gaseous Ni(C2H4)(CO)3, name: tricarbonyl(ethylene)nickel | G0W0@ωB97X-D3(BJ)//ωB97X-D3(BJ) (remark: not checked against measurements) | binding energy of occupied level 7, counted from the highest, with levels of like energy grouped 14.7 eV | binding energy of occupied level 8, counted from the highest, with levels of like energy grouped 14.9 eV | binding energy of occupied level 9, counted from the highest, with levels of like energy grouped 15.9 eV | binding energy of occupied level 10, counted from the highest, with levels of like energy grouped 16.2 eV | binding energy of occupied level 11, counted from the highest, with levels of like energy grouped 16.5 eV | binding energy of occupied level 12, counted from the highest, with levels of like energy grouped 18.9 eV
gaseous Ir(PMe3), name: (trimethylphosphine)iridium | G0W0@ωB97X-D3(BJ)//ωB97X-D3(BJ) (remark: not checked against measurements) | binding energy of occupied level 7, counted from the highest, with levels of like energy grouped 12.1 eV | binding energy of occupied level 8, counted from the highest, with levels of like energy grouped 13.8 eV | binding energy of occupied level 9, counted from the highest, with levels of like energy grouped 14.3 eV | binding energy of occupied level 10, counted from the highest, with levels of like energy grouped 15.0 eV | binding energy of occupied level 11, counted from the highest, with levels of like energy grouped 15.5 eV | binding energy of occupied level 12, counted from the highest, with levels of like energy grouped 18.1 eV
gaseous In(iPr-fmd)2, name: bis(N,N'-diisopropylformamidinato)indium | G0W0@ωB97X-D3(BJ)//ωB97X-D3(BJ) (remark: not checked against measurements) | binding energy of occupied level 7, counted from the highest, with levels of like energy grouped 10.5 eV | binding energy of occupied level 8, counted from the highest, with levels of like energy grouped 11.4 eV | binding energy of occupied level 9, counted from the highest, with levels of like energy grouped 11.9 eV | binding energy of occupied level 10, counted from the highest, with levels of like energy grouped 12.0 eV | binding energy of occupied level 11, counted from the highest, with levels of like energy grouped 12.2 eV | binding energy of occupied level 12, counted from the highest, with levels of like energy grouped 12.6 eV
gaseous SiH2(OMe), name: dihydrido(methoxo)silicon | G0W0@ωB97X-D3(BJ)//ωB97X-D3(BJ) (remark: not checked against measurements) | binding energy of occupied level 7, counted from the highest, with levels of like energy grouped 15.0 eV | binding energy of occupied level 8, counted from the highest, with levels of like energy grouped 15.4 eV | binding energy of occupied level 9, counted from the highest, with levels of like energy grouped 16.0 eV | binding energy of occupied level 10, counted from the highest, with levels of like energy grouped 18.0 eV | binding energy of occupied level 11, counted from the highest, with levels of like energy grouped 18.3 eV | binding energy of occupied level 12, counted from the highest, with levels of like energy grouped 22.9 eV
gaseous BH(AsH3), name: (arsine)hydridoboron | G0W0@ωB97X-D3(BJ)//ωB97X-D3(BJ) (remark: not checked against measurements; a ground state's spin is unsure; a species has a lower, rearranged form) | binding energy of occupied level 7, counted from the highest, with levels of like energy grouped 14.7 eV | binding energy of occupied level 8, counted from the highest, with levels of like energy grouped 15.1 eV | binding energy of occupied level 9, counted from the highest, with levels of like energy grouped 16.3 eV | binding energy of occupied level 10, counted from the highest, with levels of like energy grouped 22.2 eV
gaseous Hf(MeCp)2Me, name: methylbis(methylcyclopentadienyl)hafnium | G0W0@ωB97X-D3(BJ)//ωB97X-D3(BJ) (remark: not checked against measurements) | binding energy of occupied level 7, counted from the highest, with levels of like energy grouped 12.7 eV | binding energy of occupied level 8, counted from the highest, with levels of like energy grouped 13.4 eV | binding energy of occupied level 9, counted from the highest, with levels of like energy grouped 13.4 eV | binding energy of occupied level 10, counted from the highest, with levels of like energy grouped 13.6 eV | binding energy of occupied level 11, counted from the highest, with levels of like energy grouped 14.5 eV | binding energy of occupied level 12, counted from the highest, with levels of like energy grouped 14.6 eV
gaseous Si(CH2tBu)F3, name: trifluoro(neopentyl)silane | G0W0@ωB97X-D3(BJ)//ωB97X-D3(BJ) | binding energy of occupied level 7, counted from the highest, with levels of like energy grouped 15.3 eV | binding energy of occupied level 8, counted from the highest, with levels of like energy grouped 15.5 eV | binding energy of occupied level 9, counted from the highest, with levels of like energy grouped 15.7 eV | binding energy of occupied level 10, counted from the highest, with levels of like energy grouped 15.7 eV | binding energy of occupied level 11, counted from the highest, with levels of like energy grouped 16.2 eV | binding energy of occupied level 12, counted from the highest, with levels of like energy grouped 16.3 eV
gaseous PHBr, name: bromohydridophosphorus | G0W0@ωB97X-D3(BJ)//ωB97X-D3(BJ) (remark: not checked against measurements) | binding energy of occupied level 7, counted from the highest, with levels of like energy grouped 14.0 eV | binding energy of occupied level 8, counted from the highest, with levels of like energy grouped 19.2 eV | binding energy of occupied level 9, counted from the highest, with levels of like energy grouped 20.0 eV | binding energy of occupied level 10, counted from the highest, with levels of like energy grouped 25.1 eV
gaseous Ir(Me-amd)(CO), name: carbonyl(N,N'-dimethylacetamidinato)iridium | G0W0@ωB97X-D3(BJ)//ωB97X-D3(BJ) (remark: not checked against measurements) | binding energy of occupied level 7, counted from the highest, with levels of like energy grouped 12.1 eV | binding energy of occupied level 8, counted from the highest, with levels of like energy grouped 12.3 eV | binding energy of occupied level 9, counted from the highest, with levels of like energy grouped 14.2 eV | binding energy of occupied level 10, counted from the highest, with levels of like energy grouped 14.6 eV | binding energy of occupied level 11, counted from the highest, with levels of like energy grouped 14.8 eV | binding energy of occupied level 12, counted from the highest, with levels of like energy grouped 14.9 eV
gaseous YMe3, name: trimethylyttrium | G0W0@ωB97X-D3(BJ)//ωB97X-D3(BJ) (remark: not checked against measurements) | binding energy of occupied level 7, counted from the highest, with levels of like energy grouped 32.5 eV
gaseous CF3CH2CF3, name: 1,1,1,3,3,3-hexafluoropropane | G0W0@ωB97X-D3(BJ)//ωB97X-D3(BJ) | binding energy of occupied level 7, counted from the highest, with levels of like energy grouped 16.9 eV | binding energy of occupied level 8, counted from the highest, with levels of like energy grouped 17.3 eV | binding energy of occupied level 9, counted from the highest, with levels of like energy grouped 17.7 eV | binding energy of occupied level 10, counted from the highest, with levels of like energy grouped 18.8 eV
gaseous HfF2(NH2), name: amidodifluorohafnium | G0W0@ωB97X-D3(BJ)//ωB97X-D3(BJ) (remark: not checked against measurements) | binding energy of occupied level 7, counted from the highest, with levels of like energy grouped 15.8 eV | binding energy of occupied level 8, counted from the highest, with levels of like energy grouped 16.8 eV | binding energy of occupied level 9, counted from the highest, with levels of like energy grouped 26.4 eV | binding energy of occupied level 10, counted from the highest, with levels of like energy grouped 34.9 eV | binding energy of occupied level 11, counted from the highest, with levels of like energy grouped 35.5 eV